When Au on Si's site next to S on Si's site in diamond cubic Si in Fd-3m (net spin 2 μB at charge +1 and 1 μB at charge 0) is calculated with DFT-r2SCAN (remark: the spin is unsure; such values missed their lab check), the reorganization energy in charge state +1, from the optimized geometry of charge state 0 is 0.14 eV, the Huang–Rhys factor in charge state +1, starting from the geometry of charge state 0 is 9.2, the energy of the effective phonon mode at charge +1, 1D configuration coordinate for the +1/0 transition is 15 meV, the reorganization energy in charge state 0, from the optimized geometry of charge state +1 is 0.11 eV, the Huang–Rhys factor in charge state 0, starting from the geometry of charge state +1 is 7.3 and the energy of the effective phonon mode at charge 0, 1D configuration coordinate for the +1/0 transition is 15 meV.
When a vacancy of O next to interstitial H in HfZrO4 in Pc (on the O site with 1 Hf + 2 Zr neighbours at a mean 2.11 Å, net spin 0 μB at charge -1 and 1 μB at charge -2, in a metastable form at charge -1) is calculated with DFT-r2SCAN (remark: from an extrapolated curve; such values missed their lab check), the reorganization energy in charge state -2, from the optimized geometry of charge state -1 is 0.76 eV and the Huang–Rhys factor in charge state -2, starting from the geometry of charge state -1 is 23.
When the (V_O–Y_Al) defect complex in alpha-aluminum(III) oxide (M_tot = 1 μ_B at q = -1, M_tot = 0 μ_B at q = -2) is calculated with DD-r²SCAN (remark: the spin is unsure; a lower electronic state was found; such values missed their lab check), the reorganization energy in charge state -1, from the optimized geometry of charge state -2 is 1.27 eV, the Huang–Rhys factor in charge state -1, starting from the geometry of charge state -2 is 21, the energy of the effective phonon mode at charge -1, 1D configuration coordinate for the -1/-2 transition is 52 meV, the reorganization energy in charge state -2, from the optimized geometry of charge state -1 is 1.23 eV, the Huang–Rhys factor in charge state -2, starting from the geometry of charge state -1 is 20 and the energy of the effective phonon mode at charge -2, 1D configuration coordinate for the -1/-2 transition is 52 meV.
When the (C_Si–Al_Si) defect complex in low quartz (silicon(IV) oxide) (M_tot = 2 μ_B at q = +1, M_tot = 1 μ_B at q = 0) is calculated with DFT-HSE06 (remark: from an extrapolated curve; such values missed their lab check), the reorganization energy in charge state +1, from the optimized geometry of charge state 0 is 0.83 eV and the Huang–Rhys factor in charge state +1, starting from the geometry of charge state 0 is 18.